{"compound": "orthorhombic Cu₃BiS₂Te₂", "space_group": "Cmm2", "method": "LDA", "density of states within about 0.2 eV of the Fermi level [states/eV per atom]": 0.439}
{"compound": "hexagonal Y₂O₃", "space_group": "P6₃/mmc", "method": "BLYP", "lowest optical phonon at the zone centre (negative if imaginary) [cm⁻¹]": 40.69}
{"compound": "BaCuBSe3", "space_group": "C2/m", "system": "at 2 GPa", "method": "HSE06", "longest distance from Ba to its first shell of neighbours [Å]": 4.146, "change in volume [%]": -6.865}
{"compound": "cubic ordered Hf₀.₂₅Ti₀.₇₅P", "space_group": "Pm3̄m", "method": "PET-OMAD-S (machine-learned potential)", "bulk modulus [GPa]": 150}
{"compound": "tetragonal ordered Al₀.₂₅In₀.₇₅Te", "space_group": "I422", "method": "LDA", "highest zone-centre vibration of the computed cell [cm⁻¹]": 185.3}
{"compound": "tetragonal Y₂AgAl₇", "space_group": "P4̄m2", "method": "PET-MAD-S 1.6 (machine-learned potential)", "volume [Å³ per atom]": 19.7}
{"compound": "tetragonal Ag₂CdZrS₄", "space_group": "I4̄2m", "system": "-0.5% biaxial strain in the (100) plane", "method": "PBEsol", "lowest optical phonon at the zone centre (negative if imaginary) [cm⁻¹]": 29.37}
{"compound": "tetragonal TiMo₄Al₃", "space_group": "I4/mmm", "system": "on the lattice of TiCu4Al3", "method": "PBEsol", "lowest optical phonon at the zone centre (negative if imaginary) [cm⁻¹]": -45.40}